Calculated properties

Calculations on beta-BaZr(PO4)2 with r²SCAN yield an energy above the convex hull of 7 meV per atom, a cohesive energy of 6.17 eV per atom and a D_calc of 3.82 g cm⁻³.
With r²SCAN+U, we obtain for α-CrPO4 an energy above the convex hull of 0.0 meV per atom and a D_calc of 3.43 g cm⁻³.
With r²SCAN, we obtain for ZnAl4O7 [C2/c] an energy above the convex hull of 88 meV per atom, a cohesive energy of 5.96 eV per atom and a D_calc of 3.48 g cm⁻³.
With r²SCAN, we obtain for Y3Si6N11 [P4bm, #100] an energy above the convex hull of 0.0 meV per atom, a cohesive energy of 6.19 eV per atom and a D_calc of 4.12 g cm⁻³.